Simulation summary

Al2CuCo (No. 123), at 8 GPa
functional: EAM (force field)
lowest optical phonon at the zone centre (negative if imaginary): 170.1 cm⁻¹